DFT results

1. Zn$_{2}$Au$_{3}$Cu$_{3}$Ba$_{8}$ (Fmm2): DFT-LDA (remark: doubtful: it includes the strain energy of another functional's geometry) mixing enthalpy with respect to Pmm2 Ba$_{4}$Au$_{3}$Zn and Pmm2 Ba$_{4}$Cu$_{3}$Zn -4.612 meV per atom